PET-OMAD-S (machine-learned potential) run on Mg2Cd2HgTe5 [R3m] finished: cell volume per atom = 33.9 Å3/atom
GFN1-xTB (tight binding) run on GeSi2 [I41/amd], +2% uniaxial strain along [100] finished: cell volume per atom = 23.0 Å3/atom
r2SCAN run on Ca2RuNi2 [Immm, orthorhombic] finished: cell volume per atom = 18.5 Å3/atom
PBEsol run on Sc4TiO8 [C2/m], -1.5% biaxial strain in the (010) plane finished: cell volume per atom = 11.7 Å3/atom